Calculations on O4 Si1 Sn1 in Pmma (at a pressure of 4.5 GPa) with GGA-PBE (remark: doubtful) yield a hole eff. mass (directional harmonic avg.) of 1.540 m_0.